Simulation summary

compound; space group; system; functional; remark; result
3C-carborundum; F-43m, cubic; aluminum-boron pair (Al_Si–B_C), in its lowest form at each charge; r2SCAN; "the pair may not be bound; not checked against measurements"; "lowest principal elastic dipole moment at charge -2 and EF = Ev (positive sign: defect expands the lattice) 12.3 eV; elastic dipole tensor, middle principal component, q = -2, EF at VBM, positive if the defect expands the lattice 13.2 eV; largest principal value of the elastic dipole tensor in charge state -2 with the Fermi level at the VBM (positive for lattice expansion) 13.2 eV"
the reaction AlH2(acac)* → AlH(acac)* + H* on Mo(110); -; acac: acetylacetonate; rev-vdW-DF2; -; "TS Al···H distance (bond cleavage) 2.23 angstrom; ν‡ (magnitude of the imaginary frequency, fixed slab) 424 cm^-1; transition-state net Bader charge of the adsorbate -1.49 e; ΔZPE‡ (forward) -0.06 eV"
(101)-oriented alpha-cristobalite SiO2 with 4.9 surface NH2 sites per nm²; -; "band of the Si-N stretch of NH2 bonded to Si (mixed with the motion of the slab's own bonds; 4 modes per cell) at the reacting site after the step N-H* + HfCl4 → N-HfCl3* + HCl, 1.6 nm² cell"; HSE06-D3(BJ); "one of several forms of this termination; the product may have lower forms"; mean length of the bonds involved in the stretch 1.704 angstrom
argutite (germanium(IV) oxide); -; gallium-vacancy pair (Ga_Ge–Va_O), charge -1, atom: Ge with 5 O at 1.91 to 1.95 Å, 1.8 Å from the defect; HSE06 ΔSCF on r2SCAN geometries; such values missed their lab check; ΔBE(Ge 2p) vs. defect-free bulk -1.09 eV
NiSi; Pnma; randomly placed Co atoms on Ni sites, 3.1 per 100 lattice sites, or 6% of the Ni sites; r2SCAN on PBEsol geometries; -; "approximate Ni share of the projected DOS at the Fermi level 74 %; approximate Si share of the projected DOS at the Fermi level 18 %; approximate Co share of the projected DOS at the Fermi level 8 %"
normally bonded Si-Si pair close to the interface in SiO2-on-Si(001) model 3; -; 1.6 Å into the Si from interface 1, total charge 0, reaction: Si-Si + NH3 → Si-NH2 + H-Si; RPBE; "one path at one site in one model; not checked against measurements"; energy change of the reaction (products minus reactants) 1.25 eV
isolated Sn(ads) at step B (triangular microfacet) of Au(111); -; -; transition-state theory on PBEsol with r2SCAN+rVV10's prefactor; the same calculation in r2SCAN+rVV10 missed its lab check on barriers; "downhill hop rate across the step edge, per path, 25 °C 22000 s⁻¹; downhill hop rate across the step edge, per path, 100 °C 850000 s⁻¹; downhill hop rate across the step edge, per path, 250 °C 5.3e+07 s⁻¹; downhill hop rate across the step edge, per path, 400 °C 5.3e+08 s⁻¹"
S-for-N substitution at a threefold N bonded to three Ga, close to the interface between SiO2 and the polar faces of Al0.25Ga0.75N; -; 1.1 Å into the Al0.25Ga0.75N from interface 2, the N face, (000-1), of Al0.25Ga0.75N against SiO2; r2SCAN; "one site in one model; a metastable level in HSE06; the defect moves or rebonds away from this site; the same calculation in HSE06 missed its lab check"; (+2/+1) charge transition level above the VBM of Al0.25Ga0.75N 0.91 eV
dissociation of adsorbed H2O2 into adsorbed OOH and H on Cl-precovered Rh(111) (6.0 Cl atoms per nm²); -; 1.01 nm² cell; optB88-vdW//rev-vdW-DF2; "the same calculation in rev-vdW-DF2 missed its lab check on clean surfaces' barriers; the clean surface's value is doubtful"; ETS(covered) − ETS(clean), both relative to the gas phase 0.22 eV
zircon-type hafnium(IV) silicate; -; yttrium-yttrium pair (Y_Hf–Y_Hf), charge 0, spin 1, about C2h symmetry, nucleus: O with 1 Si at 1.68 Å and 2 Y at 2.35 to 2.45 Å, with the most spin, mean of 2 alike; HSE06; -; "smallest-magnitude principal value of the ¹⁷O hyperfine tensor 36.3 MHz; ¹⁷O HFC principal value Aii (second largest in magnitude) 37.3 MHz; ¹⁷O HFC principal value Aii (greatest in magnitude) -139 MHz; core-polarisation term of the isotropic ¹⁷O HFCC 49.2 MHz"
amorphous phase of MgSiO3; -; one Ne atom, at one cell's bottleneck, in a ring of 4 Mg, 1 Si and 5 O atoms, centred 2.02 Å from the nearest atom of the undisturbed glass, closest contact Ne to Mg 2.27 Å; r2SCAN+rVV10; "not checked against measurements; a learned potential made the glass; bonds of the glass change; counted from a lower form of the glass"; "permeation activation energy EP (maximum along the most favorable pathway through the glass, measured from the free gas) 1.31 eV; diffusion barrier (highest point on the lowest-barrier path through the glass, relative to the lowest-energy site) 1.45 eV; permeation-barrier zero-point correction ΔE_ZPE 0.04 eV"
ligand redistribution MoI4(g) + BCl3(g) → MoClI3(g) + BCl2I(g); -; -; transition-state theory with Eckart tunneling on ωB97M-V//ωB97X-D3(BJ); not checked against measurements; "decadic logarithm of the fraction of reactive collisions in the infinite-pressure limit at 100 °C -10.0; decadic logarithm of the fraction of reactive collisions in the infinite-pressure limit at 200 °C -8.9; decadic logarithm of the fraction of reactive collisions in the infinite-pressure limit at 300 °C -8.2; decadic logarithm of the fraction of reactive collisions in the infinite-pressure limit at 400 °C -7.7"
interstitial O near the interface of SiO2 on 4H-SiC(11-20); -; 0.0 Å into the amorphous SiO2 from interface 1, bonded to 3 Si at charge +2, bonded to 2 Si at charge -2; TASK; "one site in one model; the defect moves or rebonds away from this site; the same calculation in HSE06 missed its lab check"; defect level (0/-2) above EV of 4H-SiC 2.13 eV
substrate-free film of 7 cation planes cut parallel to (100) from a halite-type MgO crystal (Fm-3m); -; 3×3 cell, bare, doped with 1 Sr for Mg per 79 Å² cell, dopants in the outermost cation layer; r2SCAN+rVV10; not checked against measurements; "average effective coordination number of Sr 4.1; average Sr bond length 2.366 angstrom; ⟨q_Bader⟩ of Sr 1.56 e; change in bond vectors far from the dopant atoms (mean) 0.00 angstrom"
Cl-doped CdTe (F-43m, 4.5×10²⁰ cm⁻³, 3.12% of Te sites substituted); -; periodic array of neutral dopants, at the undoped r2SCAN+rVV10 lattice, no spin-orbit coupling; TASK on r2SCAN geometries; not checked against measurements; number of free electrons per dopant atom 1
rock-salt MgO with 4 B for Mg and 2 Mg vacancies in 16 formula units; -; lowest arrangement found, stress-free, space group Cm, pseudocubic axes a ≤ b ≤ c, single domain at 0 K and fixed strain; LDA; "the same calculation in r2SCAN+rVV10 missed its lab check; the rock-salt cell is partly reconstructed; r2SCAN+rVV10 misses the rise in permittivity seen in real (Be,Mg)O films"; "minimum principal static relative permittivity 7.06; intermediate principal component of the diagonalized static dielectric tensor 7.56; largest eigenvalue of the static dielectric tensor 7.68"
CH2CHCH2 adsorbed on Ni-terminated δ-Ni2Si(100) (axes b < a < c) precovered with 11.5 Si per nm²; -; 1.05 nm² cell; optB88-vdW//rev-vdW-DF2; "the same calculation in rev-vdW-DF2 missed its lab check on clean surfaces; the surface itself rearranges"; "E_f (vs. CH4(g), H2(g)) 1.27 eV; ΔΔE_ads vs. clean surface (positive = weaker binding) -0.68 eV"
V_P near the Al2O3/InP(001) interface with In termination; -; 1.9 Å into the InP from interface 2, the lower cation-terminated (001) face of InP against Al2O3, at a site bonded to 4 In; TASK; "one site in one model; shallow levels aren't counted; the defect moves or rebonds away from this site; includes a wider rearrangement of the stack"; "q(EF = E_VBM), InP 3 e; thermodynamically stable charge state at EF = E_CBM in InP 0.00 e"
amorphous In-Ga oxide (In:Ga = 1:2); -; "O atom (bonded to 1 In and 2 Ga; 3.92 Å from the defect) at an O vacancy holding one H (charge -1; as H on metal; the missing O was bonded to 2 In and 1 Ga; nearest metals In at 1.9 Å, In at 1.9 Å, Ga at 1.9 Å, In at 3.3 Å and Ga at 3.5 Å)"; LAK on r2SCAN geometries; "such values missed their lab check; a learned potential made the glass; metals trap two of the electrons, and in HSE06 such forms are almost never as stable as charge +1"; ¹⁷O C_Q 4.55 MHz
amorphous In-Ga-Zn oxide (In:Ga:Zn = 1:1:2); -; "In atom (with a share of the trapped electrons; neighbours O at 2.14, 2.20, 2.31 and 2.34 Å; nearest metal Zn at 2.75 Å; 1.69 Å from the defect) at an O vacancy with one H 4.3 Å away (charge -1; as H on metal; the missing O was bonded to 2 In and 2 Zn; the metals nearest to the vacant site are In at 1.7 Å, Zn at 1.9 Å, Zn at 2.0 Å, Zn at 2.6 Å and Zn at 3.3 Å)"; HSE06 on r2SCAN geometries; "such values missed their lab check, which had only other elements; a learned potential made the glass; it may ionize in a larger cell; metals trap two of the electrons, and in HSE06 such forms are almost never as stable as charge +1; includes a lasting rearrangement of the glass; the sign means little, as η is near 1"; "indium-115 quadrupolar coupling C_Q -164 MHz; quadrupole asymmetry parameter η 0.94"
a-InGaZnO (In:Ga:Zn = 2:1:1); -; "O atom (of a hydroxyl; neighbours Ga at 2.12 Å (which has 5 O), In at 2.15 Å (5 O), In at 2.27 Å (6 O); H at 0.975 Å; 0.97 Å from the defect) at interstitial H (charge -1; as a hydroxyl; nearest metals In at 2.4 Å, Ga at 2.5 Å, In at 2.8 Å, In at 2.8 Å and In at 3.2 Å)"; r2SCAN; "such values missed their lab check; a learned potential made the glass; it may ionize in a larger cell; metals trap two of the electrons, and in HSE06 such forms are almost never as stable as charge +1; includes a lasting rearrangement of the glass"; "¹⁷O C_Q -5.06 MHz; quadrupole asymmetry parameter η 0.24"
an O vacancy with added H near the interface of amorphous HfO2 on amorphous Al2O3; -; 0.9 Å into the amorphous Al2O3 from interface 1; TASK; "one site in one model; a metastable level in HSE06; includes a wider rearrangement of the stack; the same calculation in HSE06 missed its lab check"; E(0/-1) − EV, with EV of amorphous HfO2 3.90 eV
Al(CH3)Cl2 adsorbed on Co(0001); -; -; optB88-vdW//rev-vdW-DF2; "the same calculation in rev-vdW-DF2 missed its lab check on binding energies; a bond is so stretched that an adsorbate may be little more than its pieces; some starts fell apart, so it may be short-lived"; "adsorption free energy in the harmonic approximation at 200 °C and 10 Pa -0.52 eV; adsorption free energy in the harmonic approximation at 300 °C and 10 Pa -0.27 eV; adsorption free energy in the harmonic approximation at 400 °C and 10 Pa -0.02 eV"
interstitial chlorine in amorphous indium zinc oxide (In:Zn = 2:1); -; -; HISS; "a learned potential made the glass; not checked against measurements; a lower hop is often missed; one hop doesn't show how mobile it is"; spread (standard deviation) across sites of the lowest one-hop diffusion barrier of Cl, charge -1 0.88 eV